Crystal	Space group	Functional	Remark	Formation energy [eV per atom]
Mo8Ru	I4/mmm	LDA	doubtful: it includes the strain energy of another functional's geometry	0.09
MgGeTl2In2O8	Cm	SevenNet-0 (machine-learned potential)	-	-1.38
YAg4Ga	Cmmm	HSE06	doubtful: it includes the strain energy of another functional's geometry	-0.21
K2TeCl4Br2	I4/mmm	r2SCAN	-	-1.38
HfZrMoS6	P-31m	TPSS	doubtful: it includes the strain energy of another functional's geometry	-1.17
ordered Hf0.5Ti0.5MoN	Pm	LDA	-	-1.32
Ag3AsO3	R3c	LDA	doubtful: it includes the strain energy of another functional's geometry	-0.66
Al4NP2As	P3m1	r2SCAN	-	-0.66
CaYZn2Ga2	P-3m1	optB88-vdW	doubtful: it includes the strain energy of another functional's geometry	-0.54
Sr3CaO	Pm-3m	PBEsol	-	-0.96
Co3As	Pm-3n	MS-PBEl	-	0.02
La3Hg3Bi4	I-43d	r2SCAN	-	-0.62